Calculated properties

Crystal; Case; Method; Remark; Initial-state O 1s binding-energy shift (relative to its element's mean in the defect-free film) [eV]; Initial-state O 1s binding-energy shift (relative to the same atom without the defect) [eV]
non-crystalline Ga-Zn oxide of metal composition Ga:Zn = 5:1; "O atom (bonded to 2 Ga and 1 Zn; 2.65 Å from the defect) at interstitial H (charge -1; as a hydroxyl; nearest metals Zn at 2.5 Å, Ga at 2.5 Å, Zn at 2.6 Å, Ga at 2.8 Å and Ga at 3.0 Å)"; r2SCAN; "not checked against measurements; a learned potential made the glass; metals trap two of the electrons; without the cell's charged background, about 0.2 eV higher per unit of positive charge; with the core hole its sign may differ"; 0.19; -0.19
amorphous In-Ga oxide (In:Ga = 1:1); "O atom (neighbours Ga at 1.82 Å (which has 4 O), Ga at 2.00 Å (4 O), In at 2.16 Å (6 O), In at 2.31 Å (6 O); 2.33 Å from the defect) at an O vacancy holding one H (charge +1; as H on metal; the missing O was bonded to 1 In and 2 Ga; nearest metals Ga at 1.9 Å, In at 2.2 Å, Ga at 2.4 Å, Ga at 2.9 Å and Ga at 3.5 Å)"; r2SCAN; "not checked against measurements; a learned potential made the glass; without the cell's charged background, about 0.2 eV higher per unit of positive charge; with the core hole its sign may differ"; 0.78; 0.61
amorphous multicomponent oxide with In, Ga and Zn cations in a mole ratio of 3:2:1; "O atom (bonded to 1 In and 2 Ga; 2.64 Å from the defect) at an O vacancy with one H 2.4 Å away (charge -1; as H on metal; the missing O was bonded to 1 In, 1 Ga and 2 Zn; the metals nearest to the vacant site are In at 1.7 Å, In at 1.9 Å, Ga at 2.5 Å, In at 2.5 Å and In at 3.4 Å)"; r2SCAN; "not checked against measurements; a learned potential made the glass; it may ionize in a larger cell; metals trap two of the electrons, and in HSE06 such forms are almost never as stable as charge +1; without the cell's charged background, about 0.2 eV higher per unit of positive charge; with the core hole its sign may differ"; 0.25; 0.19
non-crystalline In-Ga oxide of metal composition In:Ga = 3:1; "O atom (bonded to 3 In; 3.42 Å from the defect) at an O vacancy (charge 0; the missing O was bonded to 2 In and 1 Ga; nearest metals In at 1.6 Å, Ga at 1.6 Å, In at 2.3 Å, In at 3.2 Å and Ga at 3.5 Å)"; r2SCAN; "not checked against measurements; a learned potential made the glass; with the core hole its sign may differ"; -0.16; 0.02
amorphous In-Ga-Zn oxide (In:Ga:Zn = 5:1:6); "O atom (bonded to 2 In and 2 Ga; to 1 In and 2 Ga without the defect; 2.52 Å from the defect) at an O vacancy with one H 2.7 Å away (charge -1; as H on metal; the missing O was bonded to 2 In and 2 Zn; the metals nearest to the vacant site are In at 1.7 Å, Zn at 1.9 Å, In at 2.0 Å, Zn at 2.7 Å and Ga at 3.6 Å)"; r2SCAN; "not checked against measurements; a learned potential made the glass; it may ionize in a larger cell; metals trap two of the electrons, and in HSE06 such forms are almost never as stable as charge +1; without the cell's charged background, about 0.2 eV higher per unit of positive charge; with the core hole its sign may differ"; 0.51; -0.37
non-crystalline Ga-Zn oxide of metal composition Ga:Zn = 2:1; "O atom (bonded to 2 Ga and 1 Zn; 2.68 Å from the defect) at an O vacancy holding one H (charge -1; as H on metal; the missing O was bonded to 2 Ga and 1 Zn; nearest metals Ga at 1.6 Å, Zn at 1.8 Å, Ga at 3.1 Å, Zn at 3.4 Å and Ga at 3.5 Å)"; r2SCAN; "not checked against measurements; a learned potential made the glass; metals trap two of the electrons; without the cell's charged background, about 0.2 eV higher per unit of positive charge; with the core hole its sign may differ"; -0.38; -0.24
non-crystalline In-Zn oxide of metal composition In:Zn = 1:5; "O atom (bonded to 4 Zn; 2.59 Å from the defect) at interstitial H (charge -1; as H on metal; nearest metals Zn at 1.7 Å, Zn at 1.8 Å, Zn at 2.2 Å, Zn at 2.7 Å and Zn at 2.7 Å)"; r2SCAN; "not checked against measurements; a learned potential made the glass; usually not the lowest form at this charge; without the cell's charged background, about 0.2 eV higher per unit of positive charge; with the core hole its sign may differ"; -0.23; -0.39
non-crystalline Ga-Zn oxide of metal composition Ga:Zn = 1:1; "O atom (bonded to 1 Ga and 3 Zn; 2.89 Å from the defect) at interstitial H (charge +1; as a hydroxyl; nearest metals Zn at 2.4 Å, Zn at 2.4 Å, Zn at 2.4 Å, Zn at 2.7 Å and Ga at 2.7 Å)"; r2SCAN; "not checked against measurements; a learned potential made the glass; without the cell's charged background, about 0.2 eV higher per unit of positive charge; with the core hole its sign may differ"; 0.22; 0.38